DFT results

Crystal & Case & Theory & Remark & Result \\
\hline
oxygen-vacancy–fluorine complex near the interface of an amorphous Al2O3 film on amorphous InGaZnO4 & at a depth of 2.0 Å in amorphous Al2O3 from interface 2 & r²SCAN & one site in one model; a lower structure may be missing; not checked against measurements & passivation reaction energy referenced to F2 molecules, with the Fermi level at mid-gap of amorphous InGaZnO4 (negative = exothermic) -3.71 eV; reaction energy of passivation by HF with release of 1/2 H2, Fermi level at midgap of amorphous InGaZnO4 (negative = exothermic) -0.90 eV \\
O vacancy with added 2 F near the interface of amorphous SiO2 on amorphous InGaZnO4 (model 2) & at a depth of 5.7 Å in amorphous SiO2 from interface 1 & HSE06 & one site in one model; not checked against measurements & passivation reaction energy referenced to F2 molecules, with the Fermi level at mid-gap of amorphous InGaZnO4 (negative = exothermic) -8.29 eV; passivation reaction energy ΔE (reactants 2 HF, product H2, negative if exothermic), E_F at amorphous InGaZnO4 midgap -2.48 eV \\
oxygen-vacancy–fluorine complex near the interface of an amorphous HfO2 film on amorphous InGa3Zn2O8 & at a depth of 6.3 Å in amorphous InGa3Zn2O8 from interface 1 & HISS & one site in one model; a nearby site is lower; a lower state of another sort isn't counted; a lower structure may be missing; includes a wider rearrangement of the stack; not checked against measurements & passivation reaction energy referenced to F2 molecules, with the Fermi level at mid-gap of amorphous InGa3Zn2O8 (negative = exothermic) -4.86 eV; reaction energy of passivation by HF with release of 1/2 H2, Fermi level at midgap of amorphous InGa3Zn2O8 (negative = exothermic) -1.82 eV \\